According to DFT-HSE06, a Ge atom (bonded to 3 Ge at 2.49 to 2.50 Å; 3.9 Å from the defect's centre; 0.6 Å into the Ge from the interface) at interstitial H (charge -1; 2.6 Å into the amorphous GeO2 from the interface) in a stack of GeO$_2$ layer on the (001) surface of germanium (remark: one small model of the interface; atoms move off their sites; the H stays a proton, with its electrons on the stack's own atoms) has an intrinsic-atomic-orbital (IAO) charge of Ge (ground state) of -0.14 e.